Simulation summary

Formula  Symmetry  System  Functional  Remark  Result
monoclinic HfO$_{2}$  P2$_{1}$/c  complex of a lithium interstitial defect and a magnesium-on-hafnium substitution ($\mathrm{Li_{i}}$–$\mathrm{Mg_{Hf}}$), charge 0, spin 1/2, about C1 symmetry, nucleus: O with 3 Hf at 2.03 to 2.15 Å, 2.83 Å from the atom with the most spin  HSE06  this charge is never the stable one  isotropic ¹⁷O hyperfine coupling a -6.00 MHz; axial ¹⁷O hyperfine coupling b (A∥ = a + 2b) -6.46 MHz; quadrupole coupling eQVzz/h of ¹⁷O -1.02 MHz; field-gradient asymmetry η 0.49; net spin on the atom (in its Voronoi cell) 0.035 electrons; net s spin on the atom (in its PAW sphere) 0.001 electrons
a-In–Ga–Zn–O with cation ratio In:Ga:Zn = 1:1:4  -  O atom (neighbours Ga at 1.86 Å (which has 4 O), Ga at 1.87 Å (3 O), Zn at 2.00 Å (4 O); 3.33 Å from the defect) at an O vacancy holding one H (charge 0; as H on metal; the missing O was bonded to 1 Ga and 2 Zn; nearest metals Zn at 1.7 Å, Ga at 1.8 Å, Zn at 2.1 Å, Zn at 3.1 Å and Zn at 3.2 Å)  HSE06 on r²SCAN geometries  not checked against measurements; a learned potential made the glass; it may ionize in a larger cell; this form is never the stable one in HSE06  isotropic ¹⁷O hyperfine coupling -62.8 MHz; principal ¹⁷O hyperfine value (smallest in size) -50.0 MHz; principal ¹⁷O hyperfine value (middle in size) -50.6 MHz; principal ¹⁷O hyperfine value (largest in size) -87.7 MHz
Pca2₁ HfO$_{2}$ with 6.25% La on cation sites, compensated by vacancies on 1.56% of O sites  -  biaxially strained (+3%) (111) film, single Hf$_{30}$La$_{2}$O$_{63}$ SQS, coherent polarization reversal through the tetragonal structure  HSE06 on r²SCAN+rVV10 geometries  not checked against measurements; probably an upper bound; the tetragonal structure is no minimum here, so the path may pass by others  switching barrier 41.3 meV per formula unit
SiH$_{3}$SiHSiH$_{3}$ adsorbed on (112)-oriented, Si-terminated tetragonal WSi$_{2}$ after predeposition of 9.6 Si atoms per nm²  -  A = 1.24 nm²  rev-vdW-DF2  this method missed its lab check on clean surfaces; the surface itself rearranges  formation energy (against SiH4(g) and H2(g)) -1.11 eV; change in adsorption energy from the clean surface (positive if weaker) 0.03 eV
O substituting for As near the interface of Al$_{2}$O$_{3}$ with As-terminated In$_{0.5}$Ga$_{0.5}$As(001)  -  4.4 Å into the In0.5Ga0.5As from interface 1, the upper As-terminated (001) face of In0.5Ga0.5As against Al2O3, at a site bonded to 2 Ga + 2 In, Fermi level at the VBM of In0.5Ga0.5As, against O2 molecules and grey As  HISS  one site in one model; includes a wider rearrangement of the stack; not checked against measurements  formation energy (charge -1) 0.55 eV
F in place of O in a stack of (001) monoclinic HfO$_{2}$ between (001) Ti$_{3}$AlC electrodes  -  monoclinic HfO$_{2}$ region, 5.4 Å away from the last atomic plane of the electrode at interface 1, bonded to 3×Hf, 7.5×10¹³ cm⁻²  r2SCAN  one site in one model; not checked against measurements  formation energy at the electrode's Fermi level (against F2 molecules and O2 molecules) 1.00 eV
C_Ga centre near the interface of Al$_{2}$O$_{3}$-capped GaN(0001)  -  Al$_{2}$O$_{3}$/GaN interface 1, gallium-polar (0001) orientation of the GaN, 5.9 Å into the GaN  HSE06  one site in one model; this method missed its lab check  transition level above valence band of GaN (+2/+1) 0.19 eV
cubic ZnSe  F-43m  Cu_i at the Zn-terminated core of the 30° Shockley partial, Burgers vector 1/6⟨112⟩, line along ⟨110⟩, glide plane (111), core structure: glide set, unreconstructed, one defect per 16.0 Å of line  r2SCAN  -  distance from Cu to its nearest atom (in the bulk, charge +1) 2.49 Å; Löwdin charge of Cu (in the bulk, charge +1) 0.60 e